First-principles data

We ran r2SCAN+rVV10 on CoRb2S2 [Ibam] (at 300 K) and found that its cubic forces at classical thermal displacements percent of harmonic is 26, its four phonon percent of heat carrying phonons scattering is 10 and its tunnelling percent of conductivity is 8.

When ZnFeTiP3O12 [R3c] is calculated with r2SCAN+U and HSE06, the highest polar longitudinal frequency is 1273 cm-1.

We ran r2SCAN on HfH2S [R3m] (at 600 K) and found that its cubic forces at classical thermal displacements percent of harmonic is 20, its four phonon percent of heat carrying phonons scattering is 11 and its tunnelling percent of conductivity is 2.

We ran r2SCAN on Y2S3 [Pnma] and found that its mean longitudinal polar phonon is 40 meV.